{"formula": "AuCuIn4(101)", "sg": "P4/mmm, no. 123", "case": "14.8 Å thick film", "xc": "PBEsol", "work function [eV]": 4.11}
{"formula": "Y4ScSe4(110)", "sg": "I4/m, no. 87", "case": "18.5 Å thick film", "xc": "PBEsol", "work function [eV]": 3.10}
{"formula": "Ga4PAs2Sb", "sg": "Pm", "case": "neutral Sb vacancy, 32-atom cell", "xc": "optPBE-vdW", "remark": "doubtful", "net spin moment of the cell [μB]": 0.324, "largest spin moment on one atom [μB]": 0.051}
{"formula": "LaRuIn(10-10)", "sg": "P-62m, no. 189", "case": "19.3 Å thick film", "xc": "r²SCAN", "calculated band gap [eV]": 0.00}
{"formula": "MgY3C", "sg": "Pm-3m, no. 221", "case": "neutral carbon vacancy defect (VC), periodic cell with 40 atoms", "xc": "HSEsol", "density of states within about 0.4 eV of the Fermi level [states/eV per atom]": 0.764}
{"formula": "TlBr (thallium bromide)", "sg": "Cmcm, no. 63", "xc": "PET-OMAD-S (machine-learned potential)", "remark": "doubtful: it includes the strain energy of another functional's geometry", "formation energy [eV per atom]": -0.88, "experiment": "TlBr (Pm-3m): formation enthalpy = -41.27 kcal/mol, or -0.8948 eV/atom (298 K)"}
{"formula": "Zr3Al2O", "sg": "P4132, no. 213", "xc": "r2SCAN+rVV10", "density of states within about 0.4 eV of the Fermi level [states/eV per atom]": 0.467}
{"formula": "Hf5IrGa2", "sg": "Fmmm, no. 69", "case": "zirconium at the hafnium position (ZrHf) (6-fold site), 1 of 20 replaced", "xc": "r²SCAN", "density of states within about 0.4 eV of the Fermi level [states/eV per atom]": 0.946}
{"formula": "Ag8Al", "sg": "I4/mmm, no. 139", "xc": "PBEsol", "bulk modulus [GPa]": 120}
{"formula": "La5Ti2O12", "sg": "C2/m", "case": "neutral Ti vacancy, 38-atom cell, from the pure elements", "xc": "HSE06", "remark": "doubtful: it includes the strain energy of another functional's geometry", "formation energy [eV]": 18.98}
{"formula": "TiFe2Al5", "sg": "I4/mmm, no. 139", "case": "germanium at the aluminum position (GeAl) (13-fold site), 1 of 20 replaced", "xc": "PBEsol", "remark": "doubtful: it relaxed to a cell whose proportions differ from the given one's by over 8%", "density of states within about 0.4 eV of the Fermi level [states/eV per atom]": 0.828, "spin polarisation near the Fermi level [%]": -25.36, "net spin moment of the cell [μB]": 4.6, "largest spin moment on one atom [μB]": 0.933}
{"formula": "MgYAg2", "sg": "P4/mmm, no. 123", "xc": "r²SCAN", "elastic constant C33 [GPa]": 104.1, "elastic constant C44 [GPa]": 30.98, "Poisson's ratio (Hill average)": 0.321, "longitudinal speed of sound in a polycrystal [km/s]": 4.001, "transverse speed of sound in a polycrystal [km/s]": 2.053, "elastic Debye temperature [K]": 247.8}